First-principles data

[r2SCAN meta-GGA] cubic Dy2O3 (remark: 4f levels left out): distance to the convex hull = 0.0 meV per atom, mass per unit volume = 8.33 g/cc [measured: density = 8300 kg/m³, or 8.3 g/cm³]
[r2SCAN meta-GGA] triclinic CuMgO7P2 (P-1, #2), 300 K: lattice contribution to the thermal conductivity = 4.9 W m-1 K-1, phonon thermal conductivity of the isotopically pure crystal = 4.9 W m-1 K-1, lattice thermal conductivity κL for 100 nm grains = 3.5 W m-1 K-1, phonon thermal diffusivity Dph = 1.9 mm²/s, volumetric heat capacity at constant volume = 2.50 MJ/(m³ K), heat-capacity-weighted anharmonic linewidth-to-frequency ratio in percent = 1.9
[r2SCAN meta-GGA] β-Ca2SiO4 (P21/c): band gap energy Eg at T = 300 K (r2SCAN) = 4.46 eV
[r2SCAN+rVV10] orthorhombic Ba3OSi (Pnma, #62): u_rms(O) along a at 298 K = 0.112 Å, √⟨u_b²⟩ of O at 298 K = 0.114 Å, √⟨u_c²⟩ of O at 298 K = 0.114 Å